Compound; Space group; System; Functional; E_vac − E_CBM [eV]
InCdPS; R3m; (11-20) surface, 6.2 Å film; HSE03; 3.89
indium tantalate; Cmmm; (100) surface, 16.9 Å film; r2SCAN+D3(BJ)-ATM; 6.10
scheelite-type yttrium orthovanadate; -; (101) surface, 9.1 Å film; N12; 2.89
Al5ScN6; P31m; (10-10) surface, 9.6 Å film; LDA; 3.13